DFT results

Within SevenNet-0 (machine-learned potential), Y3ZnN [P4/mmm] (remark: without LO-TO splitting) is found to have an ω_max(Γ) of 315 cm⁻¹.
SrAl2ZrO6 [R32] was studied in rigid-ion Morse (force field) (remark: without LO-TO splitting), where its ω_max(Γ) equals 903 cm⁻¹.
Within PET-OMat-S (machine-learned potential), Nb2SN [P63/mmc] (remark: without LO-TO splitting) is found to have an ω_max(Γ) of 507 cm⁻¹.
AgF2H [R-3m] (under biaxial strain of +2% in the (0001) plane) was studied in PBEsol (remark: doubtful; without LO-TO splitting), where its ω_max(Γ) equals 1566 cm⁻¹.
PtAl4Sn [P4/mmm] was studied in HSE06 (remark: without LO-TO splitting), where its ω_max(Γ) equals 364 cm⁻¹.
Within GFN1-xTB (tight binding), Pb5Sn2Se7 [Immm] (Immm order with 43% unlike pairs) (remark: without LO-TO splitting) is found to have an ω_max(Γ) of 198 cm⁻¹.
CaLaAlS4 [P21/m] was studied in PET-MAD-S 1.6 (machine-learned potential) (remark: without LO-TO splitting), where its ω_max(Γ) equals 487 cm⁻¹.
Within MACE-MPA-0 (machine-learned potential), Hf5RhIr4 [P4/mmm] (remark: without LO-TO splitting) is found to have an ω_max(Γ) of 142 cm⁻¹.
La4CoBi2 [Cmmm] was studied in PBEsol (remark: without LO-TO splitting), where its ω_max(Γ) equals 146 cm⁻¹.
Within PBEsol, Ga5Sb2AsTe3 [Pmm2] (remark: without LO-TO splitting) is found to have an ω_max(Γ) of 251 cm⁻¹.
Within rev-vdW-DF2, Mg2SOCl2 [C2] (remark: without LO-TO splitting) is found to have an ω_max(Γ) of 717 cm⁻¹.
tetragonal PtS (under biaxial strain of +1.5% in the (001) plane) was studied in PBEsol (remark: without LO-TO splitting), where its ω_max(Γ) equals 475 cm⁻¹.
Ca3SeTe2 [P-3m1] was studied in AM05 (remark: without LO-TO splitting), where its ω_max(Γ) equals 230 cm⁻¹.
Sc2In3B2N7 [I4mm] was studied in PET-OMat-S (machine-learned potential) (remark: without LO-TO splitting), where its ω_max(Γ) equals 1097 cm⁻¹.
Within SevenNet-0 (machine-learned potential), TaW4V4 [I4/mmm] (remark: without LO-TO splitting) is found to have an ω_max(Γ) of 207 cm⁻¹.
Within PBEsol, ReCo3 [P63/mmc] (remark: without LO-TO splitting) is found to have an ω_max(Γ) of 285 cm⁻¹.
Mo3Ru2Cu3 [R32] was studied in MACE-MPA-0 (machine-learned potential) (remark: without LO-TO splitting), where its ω_max(Γ) equals 281 cm⁻¹.
Within MACE-MPA-0 (machine-learned potential), cubic CsPbCl3 (under biaxial strain of -1% in the (001) plane) (remark: without LO-TO splitting) is found to have an ω_max(Γ) of 122 cm⁻¹.
Within HSE06, Au5Bi [P2/m] (remark: doubtful: it relaxed to a cell whose proportions differ from the given one's by over 8%; without LO-TO splitting) is found to have an ω_max(Γ) of 112 cm⁻¹.
RhCd3Cu4 [I4/mmm] was studied in r2SCAN (remark: without LO-TO splitting), where its ω_max(Γ) equals 197 cm⁻¹.
Ta5Ag3 [C2/m] was studied in PET-OMat-S (machine-learned potential) (remark: without LO-TO splitting), where its ω_max(Γ) equals 188 cm⁻¹.
Zr6FeNi [I4/mmm] was studied in MACE-MPA-0 (machine-learned potential) (remark: without LO-TO splitting), where its ω_max(Γ) equals 163 cm⁻¹.
Within HSE06, NbVB6 [Cm] (remark: without LO-TO splitting) is found to have an ω_max(Γ) of 871 cm⁻¹.
Within SevenNet-l3i5 (machine-learned potential), La3Pd2 [I4/mmm] (remark: doubtful: it relaxed to a cell whose proportions differ from the given one's by over 8%; without LO-TO splitting) is found to have an ω_max(Γ) of 104 cm⁻¹.
C48H20Cl4 [P-1] (under 4 GPa) was studied in rVV10 (remark: doubtful: the cell isn't fully relaxed; without LO-TO splitting), where its ω_max(Γ) equals 3248 cm⁻¹.
ScTi3Co8 [R3m] was studied in MACE-MPA-0 (machine-learned potential) (remark: without LO-TO splitting), where its ω_max(Γ) equals 351 cm⁻¹.
WCrPd4 [P4/mmm] was studied in PET-OMat-S (machine-learned potential) (remark: not the ground state; without LO-TO splitting), where its ω_max(Γ) equals 251 cm⁻¹.
Within PET-OMAD-S (machine-learned potential), Ge7Si [P-4m2] (uniaxial [100] strain of -1%) (remark: without LO-TO splitting) is found to have an ω_max(Γ) of 384 cm⁻¹.
Ni5GeAs [P4/mmm] was studied in PET-OMat-S (machine-learned potential) (remark: without LO-TO splitting), where its ω_max(Γ) equals 299 cm⁻¹.
Within PET-OMat-S (machine-learned potential), Mo5Ga2C3 [R-3m] (remark: without LO-TO splitting) is found to have an ω_max(Γ) of 600 cm⁻¹.
TiNbMn2 [P4/mmm] was studied in SevenNet-0 (machine-learned potential) (remark: without LO-TO splitting), where its ω_max(Γ) equals 284 cm⁻¹.
Ac2Lu4O8IBr [I4/mmm] was studied in MACE-MPA-0+D3(BJ) (machine-learned potential) (remark: without LO-TO splitting), where its ω_max(Γ) equals 635 cm⁻¹.